- monoclinic cadmium zinc oxide CdZn2O3 in Cm, point defect Mn_Zn (site 4 of 4), 25% Mn: HSE06 calculated largest energy gap near the Fermi level 0.394 eV, calculated electronic gap between occupied and empty levels 0.394 eV, total spin moment per cell 4.999 μB, maximum local spin moment 4.491 μB
- monoclinic cobalt palladium germanide CoPdGe2 in P21, (001) face, 9.7 Å film: PBEsol surface energy 0.87 J/m²
- monoclinic scandium indium nitride Sc3In2N5 in C2/m, point defect Co_In, 1 in 6: r2SCAN ΔE_sub 1.09 eV
- tetragonal Sb2OS2 in P4/nmm, sheet, 1 layer: LDA ionisation energy 4.73 eV
- trigonal titanium lead sulfide TiPb2S6 in P-3m1, point defect Al_Pb, 1 in 8: LDA (remark: doubtful: it includes the strain energy of another functional's geometry) ΔE_sub -2.33 eV
- cubic CsKSiF6 in F-43m, (110) face, 9.1 Å film: PBEsol mean NN distance 1.964 Å, slab thickness d between the centres of the outermost atoms 8.195 Å, shortest interatomic distance 1.688 Å
- cubic Pd-In-Pb compound Pd12In3Pb in Im-3m: r2SCAN mean atomic volume 16.3 Å3/atom
- orthorhombic gallium nitride GaN in Cmc21, under -1.2% of biaxial strain in the (11-20) plane: HSE06 calculated largest energy gap near the Fermi level 3.344 eV, calculated electronic gap between occupied and empty levels 3.344 eV; vs expt.: unstrained GaN (P63mc): band gap 3.4 eV (bulk)